Computed values

r2SCAN+rVV10 run on Sn2SSeTe2 (P3m1) finished: density ρ = 6.050 g/cm³, ⟨dNN⟩ = 2.883 Å, unit-cell parameter a = 3.939 Å, cell parameter along the c axis = 12.33 Å, ⟨d⟩ from the Sn site to its 6 NNs = 2.943 Å
HSEsol run on SrPb2N2 (P-3m1) finished: average volume per atom = 20 Å^3/atom
HSE06+D3(BJ) run on Sn4S5Te3 (P3m1), +1% uniaxial strain along [1-100] finished: calculated band gap Eg = 0.0 eV
rVV10 run on tetraphosphorus nonasulfide (P4S9) (P21/c), +2% uniaxial strain along [100], other dimensions held finished: calculated minimum direct energy gap = 2.280 eV
hybrid DFT (HSE06) run on β-Al2TiO5 (Cmcm), +2.4% biaxial strain in the (001) plane, other dimensions held finished: calculated band gap Eg = 4.6 eV
r2SCAN+rVV10 run on BaSrTl4Te4 (P2/m) finished: density ρ = 6.954 g/cm³, ⟨dNN⟩ = 3.259 Å, unit-cell parameter a = 8.298 Å, b-axis length = 4.788 Å, cell parameter along the c axis = 9.735 Å, conventional unit cell angle β = 106.5 deg
PBEsol+U run on BaPbMnO4 (I4mm) finished: net magnetization = 0.0 μB/atom
PET-OMat-S (machine-learned potential) run on DyCuPb (P4/nmm) finished: energy relative to the F-43m ordering = 333.8 meV/atom
AM05 run on RbMgInTe2 (Cmme) finished: density of electronic states g(E) within roughly 0.2 eV on either side of the Fermi level = 0.173 states/eV per atom
optB88-vdW run on C9H11ClN2O (P-1), at 1.5 GPa finished: calculated band gap Eg = 2.7 eV
r2SCAN+D3(BJ) run on In3Se4 (R-3m), at 2 GPa finished: ΔV/V0 = -4.373 %
hybrid DFT (HSE06) run on CuGa4AlTe8 (P-42m) finished: calculated minimum direct energy gap = 1.123 eV, median optical transition energy E_med = 4.750 eV
DFT (PBEsol) run on Ti2Ag (Cmmm) finished: unit-cell parameter a = 3.970 Å, b-axis length = 12.03 Å, cell parameter along the c axis = 4.135 Å, density ρ = 6.851 g/cm³, ⟨dNN⟩ = 2.811 Å
DFT-LDA run on C6H8I2N2Ni (P2/c) (remark: doubtful: it includes the strain energy of another functional's geometry) finished: E_f = -0.3 eV per atom
PET-OMat-S (machine-learned potential) run on Rh3Co4Ag (Cm) finished: Voigt–Reuss–Hill shear modulus = 73.49 GPa, Young's modulus (Voigt–Reuss–Hill average) = 194.0 GPa, Hill-averaged Poisson ratio = 0.320, aggregate compressional wave velocity VP = 5.179 km s⁻¹, transverse sound velocity vt of the polycrystalline aggregate = 2.663 km s⁻¹, Debye temperature derived from elastic moduli = 377.0 K
DFT (PBEsol) run on FrCs2Ag3Sb2 (R-3m) finished: C13 = 12.97 GPa, C33 = 33.96 GPa, C44 = 9.00 GPa, Hill-averaged Poisson ratio = 0.319, aggregate compressional wave velocity VP = 2.146 km s⁻¹, transverse sound velocity vt of the polycrystalline aggregate = 1.106 km s⁻¹
DFT (r2SCAN) run on ilmenite-type calcium metastannate, +2.25% shear strain between [1-100] and [11-20] finished: E_onset (α = 10 μm⁻¹) = 4.710 eV, 589 nm reflectivity = 9.984 %, real part of the complex refractive index at 589 nm = 1.924, k at 589 nm = 0.000, real part of the complex refractive index at 193 nm = 2.083, k at 193 nm = 0.435
hybrid DFT (HSE06) run on MnFe5Tl4 (P4/mmm) (remark: doubtful: the cell isn't fully relaxed) finished: average volume per atom = 19 Å^3/atom
optB88-vdW run on kotulskite (palladium monotelluride), +0.75% shear strain between [1-100] and [0001] finished: density of electronic states g(E) within roughly 0.2 eV on either side of the Fermi level = 0.523 states/eV per atom, Fermi velocity averaged over the Fermi surface = 5.595 10⁵ m/s, energy difference ΔE with respect to the unstrained lattice = 0.076 meV/atom, shear stress component = 0.153 GPa
r2SCAN+D3(BJ) run on C3H3BrN2O3 (P21/m), +0.5% biaxial strain in the (001) plane finished: average volume per atom = 12 Å^3/atom
r2SCAN+rVV10 run on InMnI3 (C2/m) finished: hole eff. mass (directional harmonic avg.) = 0.592 m_0, maximum local spin moment = 4.420 μB
r2SCAN50 run on 3R-moly disulfide (R3m) finished: calculated minimum direct energy gap = 4.531 eV
PET-OMat-S (machine-learned potential) run on Sc4WMn5 (P4/mmm) finished: lowest zone-centre optic mode frequency (negative when imaginary) = 55.97 cm⁻¹
hybrid DFT (HSE06) run on BaMgBiTaO6 (F-43m) finished: density ρ = 8.353 g/cm³, ⟨dNN⟩ = 2.151 Å, unit-cell parameter a = 8.015 Å, ⟨d⟩ from the Bi site to its 12 NNs = 2.834 Å
DFT (PBEsol) run on BaSr3O3 (Imm2) (remark: doubtful: the gap is so narrow that the bands may be inverted) finished: hole eff. mass (directional harmonic avg.) = 0.463 m_0
DFT (r2SCAN) run on BaCaAg4Ge2S8 (P222) finished: hole eff. mass (directional harmonic avg.) = 0.435 m_0
DFT (r2SCAN) run on MoPt5Cu4 (P4/mmm), +2% biaxial strain in the (001) plane finished: unit-cell parameter a = 2.820 Å, cell parameter along the c axis = 17.52 Å, density ρ = 15.79 g/cm³, ⟨dNN⟩ = 2.641 Å, shortest Mo nearest-neighbour distance = 2.737 Å, longest Mo bond length in the first coordination shell = 2.820 Å
DFT (PBEsol) run on NbMoAgAl5 (Pmm2) (remark: without LO-TO splitting) finished: highest optical phonon frequency at Γ = 375 cm⁻¹
HSE06+D3 run on paraelectric thiourea (thiocarbamide), -1.2% uniaxial strain along [001] (remark: doubtful) finished: hole eff. mass (directional harmonic avg.) = 1.303 m_0
HSE06+D3 run on C3H12GaN (R3m), at 6 GPa finished: calculated band gap Eg = 6.6 eV
PET-OMat-S (machine-learned potential) run on Ru3Ir2NiAl2 (P4/mmm) finished: C44 = 170.9 GPa, Hill-averaged Poisson ratio = 0.258, aggregate compressional wave velocity VP = 5.801 km s⁻¹, transverse sound velocity vt of the polycrystalline aggregate = 3.311 km s⁻¹, Debye temperature derived from elastic moduli = 459.9 K
rVV10 run on C2H4S2 (Pna21) finished: conduction-band effective mass = 2.25 m_0